Calculated properties

harmonic transition-state theory on RPBE//rev-vdW-DF2 predicts that the reaction acac* → CH3C(CH)O* + CH3CO* on Al/Rh-terminated RhAl(110) (acac: acetylacetonate) has a log10(k1/s⁻¹), forward step, T = 200 °C of 8.7, a log10(k1/s⁻¹), forward step, T = 300 °C of 9.5, a log10(k1/s⁻¹), forward step, T = 400 °C of 10.1 and a log10 of the reverse rate coefficient in s⁻¹ per surface site at 300 °C, for unit coverages of the reacting species of 6.3. rev-vdW-DF2//r2SCAN+rVV10 gives the reaction PH* → P* + H* (decomposition of an adsorbed fragment; the group's H moves to a surface Si atom that is bonded to its site) bridging neighbouring atoms of two dimers in one row (Si and Si) on otherwise adsorbate-free Si(001)-(2×1) (2.36 nm² supercell) (remark: not checked against measurements; the surface rearranged as it relaxed) a best-site reaction energy to the product, among the sites sampled of -0.93 eV.